First-principles data

Hf3Ta4N7 (C2/m) was studied in r2SCAN meta-GGA, where its volume equals 11.1 Å³ per atom. monoclinic Co₂Pt₂PdMn₂Ni (C2/m, no. 12) was studied in DFT (PBEsol), where its volume equals 12.7 Å³ per atom.